DFT results

indium zinc oxide (amorphous, 2 In per 1 Zn), 24 Zn atoms, quenched structure 7, no defects / HSE06 on r²SCAN geometries (remark: such values missed their lab check; a learned potential made the glass) / average absolute nuclear quadrupole coupling constant C_Q of ⁶⁷Zn across all sites: 20.4 MHz / site-averaged magnitude of the ⁶⁷Zn NMR quadrupolar coupling C_Q (15 sites with 4 O in the first coordination shell): 22.5 MHz / site-averaged magnitude of the ⁶⁷Zn NMR quadrupolar coupling C_Q (9 sites with 5 O in the first coordination shell): 17.0 MHz
amorphous 10:1:1 indium-gallium-zinc oxide, 6 Zn atoms, quenched structure 7, no defects / r2SCAN (remark: such values missed their lab check; a learned potential made the glass) / average absolute nuclear quadrupole coupling constant C_Q of ⁶⁷Zn across all sites: 27.4 MHz